Computed values

ZrO2 (space group #12) | r²SCAN | min. NN distance for Zr 1.928 Å